Simulation summary

r²SCAN+rVV10 gives BaZrO3(110) [Pm-3m]/Cu(110) [Fm-3m] (remark: this method missed its lab check) a film electronic permittivity (out-of-plane) of 4.51.
r²SCAN+rVV10 predicts that SiO2(001) [P41212]/Cu(100) [Fm-3m] (remark: this method missed its lab check) has a film electronic permittivity (out-of-plane) of 2.25.
r²SCAN+rVV10 predicts that YAlO3(110) [Pnma]/Ti(0001) [P63/mmc], which rearranged (remark: this method missed its lab check) has a film electronic permittivity (out-of-plane) of 3.87.
r²SCAN+rVV10 gives ScAl3N4(010) [Cm]/MoO2(101) [P42/mnm] (remark: this method missed its lab check) a film electronic permittivity (out-of-plane) of 4.80.
r²SCAN+rVV10 gives La2SiO5(010) [P21/c]/Rh(111) [Fm-3m] (remark: this method missed its lab check) a film electronic permittivity (out-of-plane) of 3.66.
r²SCAN+rVV10 gives YOF(01-12) [R-3m]/Au(111) [Fm-3m] (remark: this method missed its lab check) a film electronic permittivity (out-of-plane) of 3.31.
r²SCAN+rVV10 predicts that P42/nmc ZrO2(101) on graphene (remark: this method missed its lab check) has a film electronic permittivity (out-of-plane) of 5.11.
r²SCAN+rVV10 predicts that SiO2(101) [P41212]/single-layer SnS2, which rearranged (remark: this method missed its lab check) has a film electronic permittivity (out-of-plane) of 2.25.
r²SCAN+rVV10 predicts that YAlO3(100) [Pnma]/RuAl(110) [Pm-3m] (remark: this method missed its lab check) has a film electronic permittivity (out-of-plane) of 3.89.
r²SCAN+rVV10 gives HfO2(011) [Pbca]/Al(111) [Fm-3m] (remark: this method missed its lab check) a film electronic permittivity (out-of-plane) of 4.80.
r²SCAN+rVV10 predicts that SrF2(111) [Fm-3m]/MoO2(001) [P42/mnm] (remark: this method missed its lab check) has a film electronic permittivity (out-of-plane) of 2.18.
r²SCAN+rVV10 predicts that I-42m Zr3GeO8(001) on Fm-3m TaC(100) (remark: this method missed its lab check) has a film electronic permittivity (out-of-plane) of 4.55.
r²SCAN+rVV10 gives Mg(OH)2(0001) [P-3m1]/FeCo(110) [Pm-3m] (remark: this method missed its lab check) a film electronic permittivity (out-of-plane) of 2.56.
r²SCAN+rVV10 predicts that HfO2(011) [Pbca]/TiAl(101) [P4/mmm] (remark: this method missed its lab check) has a film electronic permittivity (out-of-plane) of 4.80.
r²SCAN+rVV10 predicts that SrF2(110) [Fm-3m]/Mo2N(001) [I41/amd] (remark: this method missed its lab check) has a film electronic permittivity (out-of-plane) of 2.18.
r²SCAN+rVV10 gives P42/mnm MgF2(100) on Im-3m Mo(110) (remark: this method missed its lab check) a film electronic permittivity (out-of-plane) of 1.96.
r²SCAN+rVV10 predicts that ZnGa2O4(110) [Fd-3m]/FeCo(110) [Pm-3m] (remark: carriers leaked into the film; this method missed its lab check) has a film electronic permittivity (out-of-plane) of 3.90.
r²SCAN+rVV10 gives BaTiO3(100) [P4mm] (distorted by relaxation)/SrRuO3(010) [Pnma] (remark: carriers leaked into the film; this method missed its lab check) a film electronic permittivity (out-of-plane) of 5.77.
r²SCAN+rVV10 predicts that HfO2(111) [Fm-3m]/single-layer WS2 (remark: this method missed its lab check) has a film electronic permittivity (out-of-plane) of 4.92.
r²SCAN+rVV10 gives Si3N4(0001) [P63/m]/CoSi2(111) [Fm-3m] (remark: this method missed its lab check) a film electronic permittivity (out-of-plane) of 4.10.
r²SCAN+rVV10 gives PbZrO3(001) [Pbam] (distorted by relaxation)/TiN(100) [Fm-3m] (remark: carriers leaked into the film; this method missed its lab check) a film electronic permittivity (out-of-plane) of 5.75.
r²SCAN+rVV10 gives HfO2(010) [Pbca]/W(100) [Im-3m] (remark: this method missed its lab check) a film electronic permittivity (out-of-plane) of 4.88.
r²SCAN+rVV10 predicts that ZrO2(100) [P42/nmc] (distorted by relaxation)/CoSi2(110) [Fm-3m], which rearranged (remark: this method missed its lab check) has a film electronic permittivity (out-of-plane) of 5.27.
r²SCAN+rVV10 gives MgAl2O4(100) [Fd-3m]/Au(100) [Fm-3m] (remark: this method missed its lab check) a film electronic permittivity (out-of-plane) of 2.94.
r²SCAN+rVV10 gives Pm-3m SrTiO3(110), distorted by relaxation, on monolayer WS2 (remark: this method missed its lab check) a film electronic permittivity (out-of-plane) of 5.48.
r²SCAN+rVV10 gives La2SiO5(010) [P21/c]/Ru(0001) [P63/mmc] (remark: this method missed its lab check) a film electronic permittivity (out-of-plane) of 3.66.
r²SCAN+rVV10 gives SiO2(001) [I-42d]/Nb(100) [Im-3m] (remark: this method missed its lab check) a film electronic permittivity (out-of-plane) of 2.21.
r²SCAN+rVV10 gives HfO2(110) [Pca21]/Au(110) [Fm-3m] (remark: this method missed its lab check) a film electronic permittivity (out-of-plane) of 4.78.
r²SCAN+rVV10 predicts that YOF(01-12) [R-3m]/Mo2N(101) [I41/amd], which rearranged (remark: this method missed its lab check) has a film electronic permittivity (out-of-plane) of 3.31.
r²SCAN+rVV10 gives ZnGa2O4(100) [Fd-3m]/Rh(100) [Fm-3m] (remark: carriers leaked into the film; this method missed its lab check) a film electronic permittivity (out-of-plane) of 3.89.
r²SCAN+rVV10 predicts that P-3m1 Mg(OH)2(0001) on I4/mmm WSi2(001) (remark: this method missed its lab check) has a film electronic permittivity (out-of-plane) of 2.55.
r²SCAN+rVV10 predicts that MgO(100) [Fm-3m]/TiN(100) [Fm-3m] (remark: this method missed its lab check) has a film electronic permittivity (out-of-plane) of 3.02.